First-principles data

- monoclinic HfO2, space group P21/c, doped with lanthanum (6.25% of cation sites) and containing 1.56% compensating oxygen vacancies, in-plane cell vectors of the polar phase's (001) plane scaled by 0% biaxial strain, own orientation of lowest energy, one special quasi-random Hf30La2O63 cell: r2SCAN+rVV10 CN_eff(La) 6.1, average length of bonds to La 2.357 Å, CN_eff(Hf) 6.6, average length of bonds to Hf 2.125 Å, CN_eff(O) 3.3, average length of bonds to O 2.131 Å